SevenNet-l3i5 (machine-learned potential) run on Hf3GeO8 (P-43m), +1% biaxial strain in the (111) plane finished: average volume per atom = 10.9 Å³/atom